Calculated properties

Task: estimate the RPBE ΔSCF on r2SCAN+rVV10 geometries result for a surface Cu atom (bonded to 9 Cu, and to C of the adsorbate; level with the adsorbate-free surface's top heavy atom; one of 2 alike) beside intact adsorbed 3-hexyne on clean Cu(111) surface (adsorbed at an areal density of 0.67/nm²) (remark: its lab check passed, but had no case like this).
Answer: Cu 2p3/2 binding energy (referenced to the Fermi level, calibrated to one measured line) 932.73 eV and Cu 2p3/2 chemical shift referenced to the substrate's own Cu 2p3/2 line -0.08 eV